Simulation summary

Q: What does HSE06 give for the (010) surface of YCuSTe (P21/c) (11.0 Å film)?
A: The conduction band minimum below the vacuum level is 4.51 eV.

Q: What does r2SCAN+SOC give for a La_Y center in tetragonal yttrium dicarbide (I4/mmm, #139) (1/8 substitution)?
A: The density of states within about 0.4 eV of the Fermi energy is 0.261 states/eV per atom.

Q: What does SevenNet-l3i5 (machine-learned potential) give for Te substituting for S (site 2 of 8) in MoVSn2S8 (P3m1) (1 in 32) (remark: doubtful: it includes the strain energy of another functional's geometry)?
A: The substitutional energy is 0.98 eV.

Q: What does r2SCAN give for a neutral Cu interstitial in YGaAl6N8 (P-42m) (32-atom cell, from the pure elements)?
A: The formation energy is 5.98 eV.

Task: estimate the HSE06 result for a S_P center (next to 3 Hf and 3 Zr) in trigonal Hf1 P2 Sb2 Zr3 (P3m1, #156) (1/8 substitution).
Answer: substitutional energy 0.02 eV

Task: estimate the r2SCAN result for the monoclinic Ag5 Zr1 (100) surface (C2/m, #12) (slab thickness = 13.1 Å).
Answer: density of states within about 0.2 eV of the Fermi energy 0.526 states/eV per atom

Q: What does HSE06 give for the tetragonal Fe1 Ni1 Pt2 (100) surface (I-4m2, #119) (slab thickness = 5.6 Å)?
A: The magnetic moment per atom is 1.27 μB per atom.

Q: What does SCAN+rVV10 give for As substituting for P (next to 6 Hf and 3 Os) in HfOsP (P31m) (1 in 9) (remark: doubtful: it includes the strain energy of another functional's geometry)?
A: The substitutional energy is 0.93 eV.